Formula & Space group & Theory & Electron density of states mass [m_e] & Effective density of conduction states at 300 K [per cm³] & Distance to the next conduction band [eV] & Hole mass [m_e] & Hole density of states mass [m_e] & Effective density of valence states at 300 K [per cm³] \\
\hline
SrCuSeF & P4/nmm & r2SCAN & 0.30 & 4e+18 & 0.62 & 1.0 & 4.0 & 2e+20 \\
CsRb$_3$Hg$_2$Pb$_2$ & Pm, #6 & r2SCAN & 0.60 & 1.2e+19 & 0.28 & 1.3 & 2.1 & 7.8e+19 \\